Computed values

ε-FeSi-type NiSi, Cu_Ni center, 1 in every 16 substituted by LDA (remark: doubtful: the average over energy may be far from the value at the Fermi level itself, and can even change the other way) → electronic density of states near the Fermi level (within about 0.4 eV) 0.382 states/eV per atom
AgSb3 in R-3m, no. 166, neutral N_i center, periodic cell with 52 atoms by r²SCAN → electronic density of states near the Fermi level (within about 0.4 eV) 0.448 states/eV per atom
La2Au3GaAl4 in C222, Lu substituting for La, 1 in 6 by HSE06 → electronic density of states near the Fermi level (within about 0.4 eV) 0.351 states/eV per atom
TiPd9Te2 in P4/mmm, no. 123, neutral V_Te center, periodic cell with 24 atoms by GGA-PBEsol → electronic density of states near the Fermi level (within about 0.4 eV) 0.806 states/eV per atom
La4Pt3Cu in Pmm2, no. 25 by BEEF-vdW → electronic density of states near the Fermi level (within about 0.4 eV) 0.841 states/eV per atom
Sc2Fe3Ir in R-3m by r²SCAN → electronic density of states near the Fermi level (within about 0.4 eV) 0.487 states/eV per atom, DOS spin polarization near E_F -16.26 %, maximum local spin moment 2.745 μB
Ta2MoAlN2 in P2_1/m, no. 11, W_Ta center (site 1 of 2), 1 in every 8 substituted by rMS-RPBEl → electronic density of states near the Fermi level (within about 0.4 eV) 0.391 states/eV per atom
Ca2RhNi3Sb4 in C222 by r²SCAN → electronic density of states near the Fermi level (within about 0.4 eV) 0.573 states/eV per atom
Ti10ON in P-1, no. 2 by r²SCAN → electronic density of states near the Fermi level (within about 0.4 eV) 0.768 states/eV per atom, mixing enthalpy with respect to C2/c Ti5O and C2/c Ti5N -2.886 meV atom⁻¹
YbCuAl2 in C2/m, neutral Al vacancy, 36-atom cell by GGA-PBEsol (remark: doubtful: the average over energy may be far from the value at the Fermi level itself, and can even change the other way) → electronic density of states near the Fermi level (within about 0.4 eV) 2.686 states/eV per atom
MgPt7 in Fm-3m, no. 225, Pd_Pt center (next to 12 Pt), 1 in every 28 substituted by r²SCAN → electronic density of states near the Fermi level (within about 0.4 eV) 0.990 states/eV per atom
La2Y3ScTe6 in P-1 by v2-sregTM → electronic density of states near the Fermi level (within about 0.4 eV) 0.697 states/eV per atom